MgVSi2O6 [C2/c] (double counting: following, bands: r2scan, kelvin: 600) was studied in r²SCAN+DMFT at 600 K, paramagnetic, where its gap of the paramagnet by DMFT equals 3.7 eV, its paramagnet's largest lasting local moment along one axis by DMFT equals 2.97 μB and its largest instantaneous local moment along one axis by DMFT equals 3.02 μB.